We ran B2GP-PLYP-D3(BJ)//ωB97X-D3(BJ) on the gas-phase dissociative electron attachment e⁻ + MoOCl(NEtMe) → MoCl(NEtMe)⁻ + O (remark: not checked against measurements; a ground state's spin is unsure) and found that its thermochemical threshold at 0 K is 5.77 eV.
When the reaction [C2H3O2]* + RuCpEt(CO)2 → [C2H3O2]Ru(C5H5)Et(CO)* + CO (RuCpEt(CO)2 = dicarbonyl(cyclopentadienyl)(ethyl)ruthenium) at a full inhibitor layer of acetic acid (bound by AcOH → C2H3O2* + ½ H2; 7.6 per nm²) on bare (0001) face of ruthenium (1.57 nm² cell) is calculated with r²SCAN+rVV10 (remark: an unconfirmed saddle), the Bader atomic charge of the O atom taking part in the reaction, at the transition state is -1.24 e, the Bader atomic charge of the Ru atom taking part in the reaction, at the transition state is 0.85 e and the Bader atomic charge of the C atom taking part in the reaction, at the transition state is 1.12 e.
We ran r²SCAN+rVV10 on monoclinic P21/c ZrO2 (clamped to the polar phase's (011) plane at +3% biaxial strain, in its own lowest orientation) and found that its volumetric mass density is 6.043 g/cc and its effective polar-mode frequency is 331 cm⁻¹.
When the reaction C2H2N3* + H2 → triazole + H* at a full inhibitor layer of 1,2,4-triazole (bound by triazole + OH* → C2H2N3* + H2O; 2.7 per nm²) on amorphous Al2O3 with 7.2 OH per 100 Å² of surface (1.11 nm² cell, gas at 10 Pa) is calculated with transition-state theory on HSE06-D3(BJ)//r²SCAN+rVV10 (remark: r2SCAN+rVV10 missed its lab check on layers' densities and losses; one patch of a glass that a learned potential made; the slab has a lower form), the log10 of the net turnover frequency in s⁻¹ at 150 °C, neglecting competing reactions is -29.2, the log10 of the net turnover frequency in s⁻¹ at 250 °C, neglecting competing reactions is -23.1, the log10 of the net turnover frequency in s⁻¹ at 350 °C, neglecting competing reactions is -18.9 and the log10 of the net turnover frequency in s⁻¹ at 450 °C, neglecting competing reactions is -15.9.